{"compound": "Nb5Si3", "space_group": "I4/mcm, no. 140", "system": "under uniaxial strain of +1.5% in the [100] direction", "method": "HISS", "calculated band gap [eV]": 0.00, "expt.": "unstrained Nb5Si3 (I4/mcm): band gap 0 eV (metallic, no gap)"}
{"compound": "AuIn3Zr2", "space_group": "R-3m, no. 166", "system": "at the lattice parameters of Zr2AuAl3", "method": "PBEsol", "calculated band gap [eV]": 0.00}
{"compound": "AsBaPd2Sb", "space_group": "I4/mmm, no. 139", "system": "strained +6.75% in shear between [001] and [110]", "method": "r²SCAN", "calculated band gap [eV]": 0.00}
{"compound": "BaGa2HfO6", "space_group": "R-3", "method": "LC-ωPBE", "calculated band gap [eV]": 10.61}